Computed values

a-HfO₂ with an OH site density of 6.7 sites/nm², reaction O-H* + Y(MeCp)3 → O-Y(MeCp)2* + MeCpH (Y(MeCp)3 = tris(methylcyclopentadienyl)yttrium) at a full inhibitor layer of butanethiol (bound by BuSH + OH* → C4H9S* + H2O; 3.3 per nm²), less one molecule per cell,, surface cell area 1.19 nm²; r2SCAN+rVV10 (remark: an unconfirmed saddle; one patch of a glass that a learned potential made); Bader net atomic charge of the reacting O at the saddle point: -1.27 e; Bader net atomic charge of the reacting H at the saddle point: 0.36 e; Bader net atomic charge of the reacting Y at the saddle point: 2.03 e; Bader net atomic charge of the reacting C at the saddle point: -0.22 e
SiO₂(101) (α-cristobalite, 4.9 single SiOH/nm²), reaction O-[C3H9Si]* + HfCl4 → O-HfCl3* + [C3H9Si]Cl at a full inhibitor layer of (dimethylamino)trimethylsilane (bound by SiMe3(NMe2) + H* → SiC3H9* + C2H7N; 2.5 per nm²), less one molecule per cell,, surface cell area 1.63 nm²; r2SCAN+rVV10; Bader net atomic charge of the reacting O at the saddle point: -1.56 e; Bader net atomic charge of the reacting Si at the saddle point: 2.82 e; Bader net atomic charge of the reacting Hf at the saddle point: 2.56 e; Bader net atomic charge of the reacting Cl at the saddle point: -0.64 e